{"formula": "triclinic ordered CsSbS0.5TeSe0.5", "sg": "P1", "xc": "PET-OMAD-S (machine-learned potential)", "lowest zone-center optical phonon frequency (negative if imaginary) [cm^-1]": 17.85}
{"formula": "InScO3", "sg": "Imma", "xc": "MACE-MPA-0 (machine-learned potential)", "K0 [GPa]": 148}
{"formula": "rhombohedral ordered Mg0.25Zn0.75S0.5Se0.5", "sg": "R3m", "case": "uniaxial strain ε = -0.5% along [0001]", "xc": "r2SCAN", "lowest zone-center optical phonon frequency (negative if imaginary) [cm^-1]": 45.90, "average electronic part of the relative permittivity": 5.367, "static refractive index n(0) averaged over directions": 2.317, "optical birefringence (extraordinary minus ordinary)": -0.017}
{"formula": "CaCu4In", "sg": "F-43m", "xc": "rSCAN", "remark": "doubtful: it includes the strain energy of another functional's geometry", "ΔEf [eV atom⁻¹]": -0.2}
{"formula": "trigonal BaZn2MgSi2O8", "sg": "P-3", "xc": "LDA", "atomic volume [A^3/atom]": 11}
{"formula": "Na3BiSe4", "sg": "Cmmm", "xc": "PET-OMAD-S (machine-learned potential)", "lowest zone-center optical phonon frequency (negative if imaginary) [cm^-1]": 44.58}
{"formula": "orthorhombic Ba2SnF6", "sg": "Immm", "xc": "PBEsol", "directionally averaged hole effective mass (harmonic mean) [m₀]": 2.625, "Hill-averaged shear modulus GH [GPa]": 23.29, "Young's modulus (Voigt–Reuss–Hill average) [GPa]": 62.60, "Poisson's ratio νH in the Hill approximation": 0.344, "speed of sound (longitudinal, polycrystalline) [km s⁻¹]": 4.362}
{"formula": "stannite CuZn2GaSe4", "sg": "I-42m", "xc": "PET-OMAD-S (machine-learned potential)", "κl,avg (300 K) [W/(m K)]": 9.509, "phonon thermal conductivity κph in the plane normal to c at room temperature [W/(m K)]": 9.399, "κph ∥ c at room temperature [W/(m K)]": 9.727, "average κL at room temperature (isotopically pure) [W/(m K)]": 9.712}
{"formula": "SrAg6F8", "sg": "R-3", "case": "-3% uniaxial strain along [1-100]", "xc": "PBEsol", "remark": "doubtful", "average electronic part of the relative permittivity": 4.215, "static refractive index n(0) averaged over directions": 2.053}
{"formula": "TlGeI3", "sg": "R-3", "xc": "HSE06", "atomic volume [A^3/atom]": 46}
{"formula": "L12 TiAl3", "case": "(001) plane strained biaxially by +1%", "xc": "HSE03", "remark": "without LO-TO splitting", "highest-frequency Γ mode without LO–TO splitting [cm^-1]": 348}
{"formula": "tetragonal Hf2NbRu2Cu", "sg": "P4mm", "xc": "PBEsol", "elastic constant C33 [GPa]": 255.6, "elastic constant C44 [GPa]": 79.61, "Drude ħω_p (rms average over x, y and z) [eV]": 2.909, "unscreened plasma energy in the basal plane [eV]": 3.223, "(ρλ)_avg over directions [10⁻¹⁶ Ω m²]": 27.91, "basal-plane ρλ [10⁻¹⁶ Ω m²]": 22.53}